Computed values

At the RPBE//r2SCAN+rVV10 level, the etch step F2(g) → F (near the surface, with no covalent bond to it) + F (on the site's own Si), with none of the surface's bonds parted, where F isn't free, but shares its unpaired electron with O, 2.1 Å away (the first reaction of F2 near the Si-O back bond of (*O)3SiF) on OH-covered SiO2 (101) surface (α-cristobalite model) with 4.9 (Si-O)3Si-OH groups per nm² (surface unit cell of 1.63 nm²) (remark: r2SCAN+rVV10 missed its lab check on barriers; a lower path may exist; a spin crossing wasn't calculated; another bond may react more easily) shows a barrier height measured from the adsorbed state of 1.22 eV, an apparent activation barrier relative to the separated reactants of 1.29 eV and an overall activation barrier (maximum energy increase from any state to a subsequent one) of 1.29 eV.

At the r2SCAN+rVV10 level, the etch step (*Ge)2(*GeF)SiF → the surface without it + SiF2(g) (SiF2 leaving, with its neighbour's F; Ge in place of three of the site's Si neighbours) on Si(100)(2×1)-F, one F atop each dimer atom (surface unit cell of 1.18 nm²) (remark: this method missed its lab check on barriers; for the first to leave a perfect terrace; the products lie above the transition state; the saddle covers only part of the step) shows a barrier height of 2.51 eV and a maximum energy climb along the path through desorption, from any state to a later one of 3.16 eV.

At the ωB97M-V//r2SCAN+rVV10 level, the reaction H* + H* → H2(g) (recombinative desorption) at the two atoms of one dimer (Si-H and Ge-H) on H-covered pseudomorphic Si0.75Ge0.25(001)-2×1 with the in-plane lattice of Si, film strain −1.0% (surface cell area 2.36 nm²) (remark: r2SCAN+rVV10 missed its lab check on barriers; a higher saddle may lie on the way; one random arrangement of the alloy; other bonds change too; the surface rearranged as it relaxed) shows a forward activation energy of 2.53 eV and a reverse barrier height with respect to the products in their adsorbed state of 0.66 eV.

At the r2SCAN+rVV10 level, the reaction Cl* + H* → HCl(g) (recombinative desorption) at the two atoms of one dimer (Ge-Cl and Ge-H) on otherwise clean Si(001)-2×1, with its top two layers of Ge (surface cell area 2.36 nm²) (remark: this method missed its lab check on barriers) shows a forward activation energy of 1.65 eV, a reverse barrier height with respect to the products in their adsorbed state of 0.06 eV and an overall barrier height, largest energy difference between any state and a later, higher one, counting desorption of 1.92 eV.

According to RPBE//r2SCAN+rVV10, the etch step CHF3(g) → CHF (on 1 N) + 2 F (each on 1 Si), with the surface's Si-N parted (CHF3 breaking its C-F bond) on bare (0001) surface of β-Si3N4 (1.50 nm² supercell) (remark: not checked against measurements; the surface is metastable, as it has a lower form) has an activation energy barrier with the start of the path taken as zero of 0.20 eV, a transition state energy E_TS referenced to the free reactants of 0.14 eV and an energy barrier for the reverse reaction of 4.75 eV.

According to RPBE//r2SCAN+rVV10, the etch step (*Ge)2(*GeH)GeH + HF(g) + H2O(g) → (*Ge)2(*GeH)GeF + H2(g) + H2O(g) (HF replacing H, with H2O as the proton's relay) on Ge(100)-(2×1), with one H on each dimer atom (1.28 nm² cell) (remark: r2SCAN+rVV10 missed its lab check on barriers) has a barrier height ΔE‡ above the adsorbed pre-reaction complex of 1.24 eV, a transition state energy E_TS referenced to the free reactants of 1.22 eV and an energy barrier for the back reaction from the adsorbed product complex of 1.56 eV.

According to rev-vdW-DF2//r2SCAN+rVV10, the etch step *Al + *OH + HF(g) + NH3(g) → *Al-F + H2O(g) + NH3(g) (HF turning OH into H2O, with NH3 as the proton's relay) on hydroxylated α-Al2O3(0001), with 15.3 bridging OH per nm² (1.37 nm² cell) (remark: not checked against measurements; a lower path may exist; a surface atom is also pulled from its site) has a barrier height measured from the adsorbed state of 1.61 eV, an apparent activation barrier relative to the separated reactants of 0.35 eV and an E_a,rev (from an intermediate) of 0.49 eV.

At the HSE06-D3(BJ)//r2SCAN+rVV10 level, the reaction O-Hf(NMe2)3* + H2O → O-Hf(NMe2)2(OH)* + HNMe2 (co-reactant's ligand exchange; following O-H* + Hf(NMe2)4 → O-Hf(NMe2)3* + HNMe2; the grafted Hf is bonded to two O of the surface) on hydroxylated monoclinic HfO2(-111) surface with terminal and bridging OH densities of 2.3 and 2.3 nm⁻², respectively (surface cell area 1.31 nm²) (remark: r2SCAN+rVV10 missed its lab check on barriers; the barrier may be largely the molecule's release from another site) shows a ΔE‡ (from the adsorbed state) of 1.45 eV, a relative energy of the transition state (zero = separated reactants) of 0.19 eV and a reverse barrier height with respect to the products in their adsorbed state of 1.08 eV.